DFT results

When BBe3N3 (space group P63/mmc) is calculated with r2SCAN, the elastic shear modulus is 59 GPa and the modulus of elasticity is 161 GPa.
When CuMo6N2Zn3 (space group R32) is calculated with r2SCAN, the mass density is 9.33 g/cm^3, the E_hull (compound itself excluded from the hull) is 23 meV per atom, the E_coh per atom is 4.51 eV per atom and the density of states at the Fermi level is 0.48 per eV per atom.
When La2NiSi (space group P21/m) is calculated with r2SCAN, the elastic shear modulus is 19 GPa and the modulus of elasticity is 52 GPa.
When Cs3Te4V (space group Pnma) is calculated with r2SCAN+rVV10, the heat of formation is -0.99 eV per atom.
When a (101)-oriented surface of Br18Cs6InPb5 (space group P-1) is calculated with r2SCAN (remark: perhaps lowered by a distortion), the E_surf is 0.15 J m⁻².
We ran r2SCAN+rVV10 on LuInSe2 (space group P63/mmc) and found that its volume per atom is 26.8 A^3/atom.
We ran r2SCAN on mercury pyroantimonate (Hg2Sb2O7) (space group Fd-3m) and found that its heat of formation is -1.18 eV per atom.
When Na6SbP (space group I41/amd) is calculated with HSE06, the computed min. direct gap is 1.23 eV and the computed electronic band gap Eg with SOC included is 1.13 eV.
We ran r2SCAN+rVV10 on Ir4Li3Te12Zr2 (space group Pm) and found that its bulk elastic modulus is 48 GPa.
When CmHf6N9 (space group R-3) is calculated with r2SCAN, the heat of formation is -1.80 eV per atom.
We ran r2SCAN on Li3Mn2N2 (space group Pmma) and found that its elastic shear modulus is 56 GPa and its modulus of elasticity is 133 GPa.
We ran HSE06 on Cs7K2Ag3As2I6 (space group R-3m) and found that its computed E_gap is 2.34 eV.